First-principles data

- Fe4Pd15Sb in No. 123: DFT-r2SCAN magnetization M 0.00 μB/atom
- tetragonal silver monoiodide: r2SCAN+rVV10 E_hull 0.0 meV atom⁻¹, cohesion energy 2.58 eV/atom, crystal density 6.27 g/cm^3, formation energy per atom including spin-orbit coupling -0.255 eV/atom [experimental value: AgI (phase not stated): cohesive energy 109 kcal/mol, formation enthalpy -61.8 kJ/mol (298 K); AgI (α (hexagonal), P63mc): density 5.683 g/cm³ (303 K)]
- Rb2SnI2Br4 in I4/mmm: r2SCAN+rVV10 shifted to the HSE06 gap calculated onset–gap separation (E_onset − E_gap) 0.55 eV, threshold energy for direct absorption of 10 per micrometer 3.01 eV, optical absorption coefficient for vertical transitions at a wavelength of 589 nm 1.8 per μm, limiting efficiency of a 0.5-micrometre-thick solar cell based on the direct absorption spectrum 14.6 %
- NbCoRuZn in No. 216: DFT-r2SCAN L* value 79, CIELAB a* (+ red, − green) 3, CIE 1976 b* coordinate -2, C*ab 4
- In3Sn in Fm-3m: DFT-r2SCAN shortest In–In distance 3.27 Å, minimum In–Sn interatomic distance 3.27 Å
- TiMnRu2 in No. 123: DFT-r2SCAN bare Drude plasma energy 4.75 eV, minimum unscreened plasma energy over polarizations 4.67 eV, lowest volume plasmon energy Ep 10.43 eV, solar absorptivity of the opaque material 41 %, luminous transmittance of a 10 nm thick film 11 %, hyperbolic window width 0.00 eV
- C9H7Mo2N7O6 in No. 2: r2SCAN+rVV10 electron effective mass for density of states calculations 7.1 m_0, electron effective density of states (Nc) at 300 K 4.8e+20 cm⁻³, ΔE to next CB 0.08 eV, mdh* 17 m_0, effective DOS Nv (T = 300 K) 1.8e+21 cm⁻³, energy separation between the two highest valence bands 0.28 eV
- ZrMnSb2 in No. 164: DFT-r2SCAN reflectance at 450 nm 48 %, reflectance at 550 nm 47 %, reflectance at 633 nm 46 %, reflectance at 650 nm 46 %
- Cr2V4O13 in No. 14: r2SCAN+U electron effective mass for density of states calculations 9.7 m_0, electron effective density of states (Nc) at 300 K 7.5e+20 cm⁻³, energy separation to the next conduction band of the same spin 0.00 eV, mh* 9.9 m_0, mdh* 8.9 m_0, effective DOS Nv (T = 300 K) 6.7e+20 cm⁻³
- KIn5Se8 in No. 12: r2SCAN+rVV10 EFG tensor eigenvalue Vzz for K -1.13 ×10²¹ V/m², electric field gradient asymmetry η at the potassium nucleus 0.71, abs(CQ) for K 1.64 MHz, highest K NQR frequency 0.887 MHz
- LaMgSn6 in No. 123: DFT-r2SCAN reflectance at 450 nm 73 %, reflectance at 550 nm 79 %, reflectance at 633 nm 81 %, reflectance at 650 nm 81 %
- CuGaTiSe3 in No. 63: DFT-r2SCAN imaginary dielectric function ε2 (interband only) at 0.5 eV 14, imaginary dielectric function ε2 (interband only) at 0.75 eV 13, imaginary dielectric function ε2 (interband only) at 1 eV 12, imaginary dielectric function ε2 (interband only) at 1.25 eV 19, imaginary dielectric function ε2 (interband only) at 1.5 eV 18, imaginary dielectric function ε2 (interband only) at 2 eV 14
- C6H8CdN10O2 in Fdd2: r2SCAN+rVV10 average electron effective mass 11.00 m_0
- BaInNbO5 in No. 15: DFT-r2SCAN mh at 6° to the (001) plane normal 2.1 m_0, hole effective mass along the b axis 6.1 m_0, hole effective mass at 6 degrees from the crystallographic a direction 6.4 m_0
- ScNi in No. 221: DFT-r2SCAN mean net atomic charge of Sc from Bader analysis 1.48 e, mean net atomic charge of Ni from Bader analysis -1.48 e
- TaRh9Sn2 in No. 123: DFT-r2SCAN bare Drude plasma energy 4.23 eV, minimum unscreened plasma energy over polarizations 3.28 eV, lowest volume plasmon energy Ep 23.37 eV, solar absorptivity of the opaque material 36 %, luminous transmittance of a 10 nm thick film 13 %, hyperbolic window width 0.00 eV
- TlPdAuCl6 in No. 8: r2SCAN+rVV10 E_hull 71 meV atom⁻¹, cohesion energy 2.75 eV/atom, crystal density 4.71 g/cm^3, formation energy per atom including spin-orbit coupling -0.681 eV/atom
- Y2AgZn3Al4 in No. 115: DFT-r2SCAN K0 86 GPa
- LaPd2SnBi in No. 129: DFT-r2SCAN imaginary dielectric function ε2 (interband only) at 0.5 eV 41, imaginary dielectric function ε2 (interband only) at 0.75 eV 34, imaginary dielectric function ε2 (interband only) at 1 eV 20, imaginary dielectric function ε2 (interband only) at 1.25 eV 15, imaginary dielectric function ε2 (interband only) at 1.5 eV 14, imaginary dielectric function ε2 (interband only) at 2 eV 15
- K2TiTe2Se in No. 2: r2SCAN+rVV10 mean net atomic charge of K from Bader analysis 0.81 e, mean net atomic charge of Ti from Bader analysis 1.57 e, mean net atomic charge of Te from Bader analysis -1.06 e, mean net atomic charge of Se from Bader analysis -1.08 e
- MgAg6Al6 in No. 191: DFT-r2SCAN hyperbolic window width 0.00 eV, mean imaginary part of the interband dielectric function from 800 to 2500 nm 66
- LaYAu2Si2 in No. 164: DFT-r2SCAN (remark: metallic, and in good metals electrons carry most of the heat) B/G ratio 1.96, speed of sound (longitudinal) 4.45 km/s, shear sound velocity 2.45 km/s, average acoustic velocity 2.73 km/s, Debye temperature 290 K, minimum phonon thermal conductivity 0.66 W/m-K
- UPu2F8 in No. 12: r2SCAN+U magnetic moment at the U site 2.47 μ_B, magnetic moment at the Pu site 4.77 μ_B
- hafnium molybdate in No. 163: r2SCAN+rVV10 shifted to the HSE06 gap refractive index n (λ → ∞) 2.04, electronic dielectric constant 4.14, index of refraction at 589 nm 2.09, Δn(λ → ∞) 0.052, Δn(589 nm) 0.056, Abbe number (νd) 26
- Tl2AuAsSe4 in No. 5: r2SCAN+rVV10 arsenic 4s band centre (filled states only, valence band top at zero) -12.45 eV, n(As 4p) per atom summed over filled states 2.9, n(Se 4p) per atom summed over filled states 4.4, selenium 4p band centre (filled states only, valence band top at zero) -2.64 eV
- Na2Ta2(P2O7)3 in No. 176: DFT-r2SCAN minimum P–O interatomic distance 1.47 Å, minimum Ta–O interatomic distance 1.96 Å, minimum Na–O interatomic distance 2.34 Å
- AgCd(SO4)2 in No. 12: DFT-r2SCAN hole effective mass along the b axis 1.4 m_0, hole effective mass at 2 degrees from the crystallographic a direction 2.0 m_0, mh at 2° to the (001) plane normal 2.1 m_0
- Sm8CrTe13Cl in No. 36: r2SCAN+rVV10 Bader volume averaged over Sm sites 19.5 Å³, Bader volume averaged over Cr sites 12.3 Å³, Bader volume averaged over Te sites 37.3 Å³, Bader volume averaged over Cl sites 23.6 Å³
- BaSrNi2P2 in No. 164: DFT-r2SCAN imaginary dielectric function ε2 (interband only) at 0.5 eV 8.6, imaginary dielectric function ε2 (interband only) at 0.75 eV 30, imaginary dielectric function ε2 (interband only) at 1 eV 15, imaginary dielectric function ε2 (interband only) at 1.25 eV 7.1, imaginary dielectric function ε2 (interband only) at 1.5 eV 7.6, imaginary dielectric function ε2 (interband only) at 2 eV 8.5
- SrV3O7 in No. 59: r2SCAN+U largest magnetic moment from the spin density integrated over an atomic sphere 0.71 μ_B, relative energy of the lowest-lying non-altermagnetic spin structure (lowest altermagnet taken as zero) -2.7 meV per magnetic atom
- Cu8Zn3 in No. 12: DFT-r2SCAN atomic volume 12.0 Å^3/atom
- CaPdScO4 in No. 15: DFT-r2SCAN K0 123 GPa